First-principles data

O vacancy near the a-SiO2/monolayer-MoS2 interface, 2.5 Å into the amorphous SiO2 from interface 1, total charge 0, reaction: Si-Si + NH3 → Si-NH2 + H-Si; HSE06+D3(BJ) (remark: one path at one site in one model; not checked against measurements); energy of the initial state relative to the neutral site alone and NH3 in the gas -1.04 eV; energy of the transition state relative to the neutral site alone and NH3 in the gas 0.34 eV; energy of the final state relative to the neutral site alone and NH3 in the gas -2.36 eV